hybrid DFT (HSE06) predicts that Si on B's site next to a vacancy of B in BN in F-43m (charge -1, spin 1/2, about Cs symmetry, nucleus: B with 4 N at 1.52 to 1.59 Å, 1.52 Å from the atom with the most spin) (remark: in a test radical the isotropic part was over 25% off the all-electron value) has a boron-11 hyperfine tensor eigenvalue closest to zero of -14.0 MHz, an intermediate-magnitude principal value of the ¹¹B hyperfine tensor of -22.9 MHz, a largest-magnitude principal value of the ¹¹B hyperfine tensor of -23.6 MHz and a part of the ¹¹B hyperfine constant a_iso due to core-electron spin polarization of 2.24 MHz.